Calculations on a surface Al atom (bonded to 3 O, and to I of the adsorbate; 0.8 Å above the adsorbate-free surface's top heavy atom; one of 3 alike) beside reacted SiI4 (split into I3Si (on Al and O) and I (on Al)) on bare α-Al2O3(0001) (coverage 0.73 per nm²) with r2SCAN ΔSCF on r2SCAN+rVV10 geometries (remark: its lab check passed, but had no case like this; other products may be lower) yield an aluminum 2p3/2 core-electron binding energy shift (ΔCEBE) from the same level in the substrate of 0.15 eV, an initial-state Al 2p3/2 chemical shift referenced to the substrate signal of 0.18 eV and a final-state (screening) contribution to the Al 2p3/2 binding energy shift from the substrate line of -0.03 eV.